Computed values

- trigonal lanthanum lutetium oxide [P3m1], uniaxially strained by +1.5% along [11-20], zero transverse strain: PBEsol total (electronic + ionic) dielectric constant 22.4; vs experiment: unstrained LaLuO3 (perovskite, Pnma): static permittivity = 22 (single crystal)
- orthorhombic Ru₃Ga₂B₂ [Cmmm]: r2SCAN atomic volume 11.3 Å³/atom
- Gd₃Ga₅O₁₂ garnet: PBEsol net spin moment 1.05 μB/atom
- cubic Ir₂VAl [Fm-3m]: PBEsol N(E) within ~0.2 eV of EF 1.167 states/eV per atom, average vF 1.787 10⁵ m/s, spin polarization near the Fermi level 72.85 %, highest spin magnetic moment among all atomic sites 1.204 Bohr magnetons
- hexagonal PdNi₇ [P-6m2]: MACE-MPA-0 (machine-learned potential) stiffness matrix element C44 63.64 GPa, Poisson's ratio (Hill) 0.325, aggregate compressional wave velocity VP 5.664 km/s, transverse elastic wave velocity in the polycrystal 2.886 km/s, ΘD (elastic) 426.0 K
- monoclinic Pb₂Zn₄SSe₅ [Cm]: r2SCANh computed smallest direct gap 2.484 eV
- IrAl8 [I4/mmm], at 5 GPa: r2SCAN lattice parameter a 8.250 Å, c lattice constant 3.872 Å, calculated density 5.143 g/cm3, average nearest-neighbour interatomic distance 2.682 Å, shortest Al–X distance (X in the first shell) 2.662 Å, distance from aluminum to the furthest atom in its first coordination sphere 2.854 Å
- α-germanium monosulfide, sheared by +5.4% between the [010] and [001] axes: r2SCAN E_onset (α = 10 μm⁻¹) 2.136 eV, reflectance at 589 nm 39.05 %, refractive index n (λ = 589 nm) 4.294, refractive index n (λ = 193 nm) 1.605, k (193 nm) 2.749; vs experiment: unstrained GeS (Pnma): refractive index = 3.48 (at 589 nm)
- trigonal YFeI [P-3m1]: rev-vdW-DF2 net spin moment 0.34 μB/atom
- rhombohedral ZnAlAsSe [R3m]: r2SCAN atomic volume 22.8 Å³/atom
- tetragonal Mn₂FeCoC₄ [I-4]: PBEsol atomic volume 9.5 Å³/atom
- monoclinic ScMgAg₂Au₃ [C2]: PBEsol E_form -0.39 eV per atom
- monoclinic ordered GeSe₀.₅Te₀.₅ [P2₁/m]: r2SCAN+rVV10 E_form -0.09 eV per atom
- cubic MnPtCoGe [F-43m]: LDA atomic volume 12.8 Å³/atom
- InYO2 [Pmmm]: HSE06 (remark: doubtful: it includes the strain energy of another functional's geometry) E_form -2.07 eV per atom
- high-pressure clinoenstatite (magnesium metasilicate) [C2/c], +2% (100) biaxial strain: r2SCAN median photon energy of the optical transitions 13.45 eV, energy relative to the unstrained structure 4.907 meV atom⁻¹, mean in-plane stress (negative in compression) 3.731 GPa
- monoclinic YScTaNbO₈ [P2], under uniaxial strain of +1% in the [100] direction: PBEsol computed energy gap 3.62 eV
- monoclinic C₅H₄N₂O₂ [P2₁/m]: DD-r2SCANH computed energy gap 6.30 eV
- monoclinic Cr₂TaNbC₄ [P2/m]: r2SCAN lattice parameter a 5.168 Å, b lattice parameter 3.117 Å, c lattice constant 5.398 Å, calculated density 8.674 g/cm3, average nearest-neighbour interatomic distance 2.151 Å, lattice parameter β (conventional cell) 110.4 deg
- hexagonal SiHBr₃ [P6₃], at 4 gigapascals: r2SCANh computed energy gap 5.51 eV
- tetragonal RhSn₂ [I4/mcm], +1% (001) biaxial strain: AM05 N(E) within ~0.2 eV of EF 0.396 states/eV per atom
- NiAl3 [Pmmm], +1.6% biaxial strain in the (001) plane: WC N(E) within ~0.2 eV of EF 0.418 states/eV per atom, average vF 7.387 10⁵ m/s
- SrMoTeO6 [P312], on the lattice of SrMnTeO6: PBEsol electron effective mass 2.27 m_e
- CsAs4N3O6 [P6/mmm]: HSE06+D3(BJ) computed energy gap 4.06 eV
- trigonal Cd₆S₂SeTe₃ [P3m1], uniaxially strained by +2% along [0001], zero transverse strain: SOGGA11-X computed energy gap 2.41 eV
- tetragonal CaAgF₄ [I4/mcm]: SevenNet-l3i5 (machine-learned potential) Hill-averaged shear modulus GH 26.49 GPa, polycrystalline Young's modulus (Hill) 70.29 GPa, stiffness matrix element C11 98.71 GPa, stiffness matrix element C12 48.30 GPa, stiffness matrix element C13 49.16 GPa, stiffness matrix element C33 121.2 GPa
- rhombohedral InGa₂B₂P₅ [R3m]: MACE-MPA-0 (machine-learned potential) atomic volume 18.0 Å³/atom
- Ti3CoPt2Si3 [P3m1]: r2SCAN E_form -0.47 eV per atom
- L12 trinickel aluminide: WC (remark: doubtful: the smearing may have much effect on the result) net spin moment 0.10 μB/atom; vs experiment: saturation moment per atom = 0.0575 μB (L12)
- tetragonal MgAu₅Sn [P4/mmm]: LAK computed energy gap 0.00 eV
- LaNiO3 [Imma]: r2SCAN distance from nickel to the furthest atom in its first coordination sphere 1.927 Å
- cubic NpIn₃ [Pm-3m]: LDA K0 82 GPa